compound  symmetry  system  method  remark  result  observed
alpha-quartz silicon dioxide  P3_221  (0001) surface plane, 5.5 Å thin film  HSE06@PBE  -  valence band maximum below the vacuum level 9.61 eV  SiO2 (amorphous): ionisation energy 9.4 eV
hexagonal close-packed metallic rhodium  -  (10-11) surface plane, 12.3 Å thin film  optB88-vdW  doubtful: it includes the strain energy of another functional's geometry  surface energy per unit area 2.34 J/m^2  -
CuPt-ordered InAlP2  -  -  AM05  doubtful: it includes the strain energy of another functional's geometry  formation energy from the elements -0.34 eV per atom  -
In3AlGa2Zn3O12  Cm  -  DFT (PBE)  -  mean separation ⟨d⟩ between gallium and its 5 closest neighbors 1.967 Å; mean separation ⟨d⟩ between aluminum and its 5 closest neighbors 1.887 Å  -
In2GaP3  P3m1  Si on the P site (Si_P) (site 5 of 6), x_Si = 4.17%  HSE06 hybrid DFT  -  computed widest band gap in the vicinity of the Fermi level 1.350 eV; computed gap between the highest occupied and lowest unoccupied levels 0.000 eV  -
Sc3AlN4  R-3m  (11-20) surface plane, 7.8 Å thin film  DFT (PBEsol)  -  valence band maximum below the vacuum level 3.38 eV  -
gamma-Y2Si2O7  P21/c  (010) surface, 16.2 Å film  HSE06@PBE  -  electron affinity (EA) 1.84 eV  -
TiNiGe  Pnma  -  DFT (PBEsol)  -  formation energy from the elements -0.75 eV per atom  -
GaAl  C2/m  (100) surface plane, 4.7 Å thin film  DFT (PBEsol)  -  surface energy per unit area 0.74 J/m^2  -
V2Al5  P4/mbm  (100) surface plane, 13.4 Å thin film  DFT (PBE)  -  WF 4.16 eV  -
HfSSe  P-3m1  -  PBE+D3(BJ)  -  a-axis length 3.664 Å; cell parameter along the c axis 11.86 Å; density 6.976 g/cm^3; average nearest-neighbor distance 2.583 Å; mean interlayer spacing ⟨d⟩ 5.929 Å  a = 3.694 Å (CdI2 type)
BiSb5Se9  -  2D sheet  HSE06+D3(BJ)  -  electron affinity (EA) 4.74 eV  -
SnSi5Ge6  P3m1  neutral Sn on the Ge site (Sn_Ge) (site 6 of 6), 36-atom supercell, referenced to the pure elements  DFT (PBE)  -  ΔE_f 0.34 eV  -
Ge4TeS3Se4  -  2D sheet  r2SCAN meta-GGA  -  computed E_gap 0.00 eV  -
CrMoCN  P-6m2  (11-20) surface, 5.5 Å film  DFT (PBE)  doubtful  WF 3.88 eV  -
Ba4Zr2HfTiO12  I4mm  -  DFT (PBEsol)  -  volume 14.0 A^3/atom  -